Calculated properties

Within PBEsol, trigonal NaKSiF6 [P312] is found to have a static dielectric constant ε0 of 5.5. trigonal AlIn2N3 [P3m1] (uniaxial [0001] strain of -0.5%) was studied in AM05, where its V/N equals 13.7 A^3/atom. L12 PdNi3 was studied in HSE06, where its V/N equals 12.7 A^3/atom. cubic BeTe [F-43m] (shear strain of +3.38% between the [110] and [001] directions) was studied in r2SCAN, where its calculated lowest direct bandgap equals 3.663 eV. As measured, unstrained BeTe (zinc blende, F-43m) has a smallest direct gap of 4.1 eV (300 K, optical reflection). Within SevenNet-l3i5 (machine-learned potential), monoclinic TaTl2AgO4 [Cm] is found to have a wavenumber of the lowest-lying optical phonon at the Brillouin zone centre (negative if imaginary) of 30.18 cm⁻¹. Within r2SCAN+D3(BJ), monoclinic ZnPSeS2 [C2/m] is found to have an E_form of -0.52 eV atom⁻¹. Within SevenNet-0 (machine-learned potential), InAl2NAs2 [Cm] (on the lattice of InAl2NSb2) (remark: without LO-TO splitting) is found to have a highest-frequency Γ mode without LO–TO splitting of 623 cm⁻¹. Within HSE06, trigonal GaIn3NAs3 [P3m1] is found to have an E_form of -0.10 eV atom⁻¹. Within HSE06, monoclinic GaAlRb2SiGe [Cm] is found to have a V/N of 30.4 A^3/atom. Within PET-OMAD-S (machine-learned potential), monoclinic Sn2Pb3MgTe6 [C2/m] is found to have a bulk modulus B of 44 GPa. cubic CdCu4Sc [F-43m] ((110) in-plane biaxial strain of +1.2%) was studied in PBEsol (remark: without LO-TO splitting), where its highest-frequency Γ mode without LO–TO splitting equals 306 cm⁻¹. cubic SnSrF6 [Fm-3m] was studied in r2SCAN, where its average electronic part of the relative permittivity equals 1.788, its n_avg (long-wavelength limit, mean over directions) equals 1.337 and its Δn (ne − no) equals 0.000. orthorhombic SnCSi [Imm2] ((001) in-plane biaxial strain of +1.2%) was studied in r2SCAN, where its first-shell C bond distance (max.) equals 2.240 Å and its out-of-plane strain normal to (001) equals -1.045 %. CsKNa2Te2 [P4mm] (-1.2% biaxial strain in the (110) plane) was studied in HSE06, where its calculated energy gap equals 2.70 eV. Within B1WC, orthorhombic GaCl [Cmcm] is found to have a calculated energy gap of 1.08 eV. Within vdW-DF, hexagonal AgCu5 [P-6m2] is found to have a V/N of 14.0 A^3/atom.